Computed values

Task: estimate the DFT (r2SCAN) result for Dy7Co4InGe12 (P4/m).
Answer: 5p-projected electron count per In site in the occupied bands 2.1, mean energy of the filled indium 5p states measured from the Fermi level -2.99 eV, 4s-projected electron count per Ge site in the occupied bands 1.4, mean energy of the filled germanium 4s states measured from the Fermi level -8.83 eV, 4p-projected electron count per Ge site in the occupied bands 2.8 and mean energy of the filled germanium 4p states measured from the Fermi level -3.19 eV

Q: What does r²SCAN+rVV10 give for barium strontium aluminum phosphide (Ba2SrAl2P4) (C2/m)?
A: The 5p-projected electron count per Ba site in the occupied bands is 6.0, the Ba 5p-band center vs. VBM (occupied states) is -13.51 eV, the 3p-projected electron count per Al site in the occupied bands is 1.9, the 3p-projected electron count per P site in the occupied bands is 4.5 and the P 3p-band center vs. VBM (occupied states) is -2.16 eV.

Task: estimate the r²SCAN+rVV10 result for rubidium iron selenide (Rb2FeSe2) (Ibam).
Answer: 4p-projected electron count per Rb site in the occupied bands 6.0, Rb 4p-band center vs. VBM (occupied states) -11.78 eV, 3d-projected electron count per Fe site in the occupied bands 6.4, Fe 3d-band center vs. VBM (occupied states) -2.97 eV, 4p-projected electron count per Se site in the occupied bands 5.2 and Se 4p-band center vs. VBM (occupied states) -2.58 eV

Task: estimate the DFT (r2SCAN) result for intermetallic La3IrAu (Pnma).
Answer: 5d-projected electron count per La site in the occupied bands 2.1, mean energy of the filled lanthanum 5d states measured from the Fermi level -2.11 eV, 4f-projected electron count per La site in the occupied bands 0.2, mean energy of the filled lanthanum 4f states measured from the Fermi level -2.18 eV, 5d-projected electron count per Ir site in the occupied bands 7.9 and mean energy of the filled iridium 5d states measured from the Fermi level -2.90 eV

Task: estimate the DFT (r2SCAN) result for intermetallic Sr4RhAg3 (Pmm2).
Answer: 4d-projected electron count per Rh site in the occupied bands 9.0, mean energy of the filled rhodium 4d states measured from the Fermi level -1.26 eV, 4d-projected electron count per Ag site in the occupied bands 9.9 and mean energy of the filled silver 4d states measured from the Fermi level -5.02 eV

Task: estimate the DFT (r2SCAN) result for intermetallic MoPd6Ag (P4/mmm).
Answer: 4d-projected electron count per Mo site in the occupied bands 5.0, mean energy of the filled molybdenum 4d states measured from the Fermi level -3.20 eV, 4d-projected electron count per Pd site in the occupied bands 9.3, mean energy of the filled palladium 4d states measured from the Fermi level -2.89 eV, 4d-projected electron count per Ag site in the occupied bands 9.8 and mean energy of the filled silver 4d states measured from the Fermi level -4.21 eV

Q: What does DFT (r2SCAN) give for Y2IrGe6 (Cmce)?
A: The 4p-projected electron count per Ge site in the occupied bands is 2.8 and the mean energy of the filled germanium 4p states measured from the Fermi level is -3.45 eV.

Q: What does DFT (r2SCAN) give for calcium palladium copper arsenide (Ca2PdCu4As3) (P-4m2)?
A: The 4p-projected electron count per As site in the occupied bands is 4.4 and the mean energy of the filled arsenic 4p states measured from the Fermi level is -3.61 eV.

Q: What does DFT (r2SCAN) give for intermetallic Ca2Ir (I4/mcm)?
A: The 5d-projected electron count per Ir site in the occupied bands is 8.8 and the mean energy of the filled iridium 5d states measured from the Fermi level is -1.71 eV.

Q: What does DFT (r2SCAN) give for TaNb3V8 (P3m1)?
A: The 5d-projected electron count per Ta site in the occupied bands is 4.0, the mean energy of the filled tantalum 5d states measured from the Fermi level is -1.54 eV, the 4d-projected electron count per Nb site in the occupied bands is 4.3, the mean energy of the filled niobium 4d states measured from the Fermi level is -1.54 eV, the 3d-projected electron count per V site in the occupied bands is 4.0 and the mean energy of the filled vanadium 3d states measured from the Fermi level is -1.29 eV.

Q: What does DFT (r2SCAN) give for intermetallic CrNi9Ga2 (P4/mmm)?
A: The 4p-projected electron count per Ga site in the occupied bands is 2.5 and the mean energy of the filled gallium 4p states measured from the Fermi level is -4.41 eV.

Q: What does DFT (r2SCAN) give for MgZrAu6 (C2/m)?
A: The 4d-projected electron count per Zr site in the occupied bands is 3.2, the mean energy of the filled zirconium 4d states measured from the Fermi level is -3.08 eV, the 5d-projected electron count per Au site in the occupied bands is 9.7 and the mean energy of the filled gold 5d states measured from the Fermi level is -4.88 eV.